| crystal | space group | system | functional | remark | effective mass of electrons [m₀] |
|---|---|---|---|---|---|
| W$_2$SeTe$_3$ | P2/m | 2D slab, 2 layers | r²SCAN+rVV10 | - | 0.50 |
| HfS$_2$ | R$\bar{3}$m | - | r²SCAN+D3(BJ) | - | 0.47 |
| Ta$_3$Mn$_3$Co$_3$AlGa$_2$ | Imm2 | - | r²SCAN+rVV10 | doubtful: the gap is so narrow that the bands may be inverted | 1.27 |
| YSbS$_3$ | P2$_1$/m | - | r²SCAN+SOC | doubtful | 0.85 |
| ZrF$_4$ | Ccce | 2D slab, 3 layers | r²SCAN+D3(BJ)-ATM | - | 2.47 |
| Ba$_3$CaO$_4$ | Pm$\bar{3}$m | - | rSCAN | - | 0.53 |
| CaAgF$_3$ | R3c | - | GGA-PBEsol | - | 0.55 |
| Ga$_2$Al$_3$AsSb$_4$ | Cm | - | r²SCAN+D3(BJ)-ATM | doubtful | 0.17 |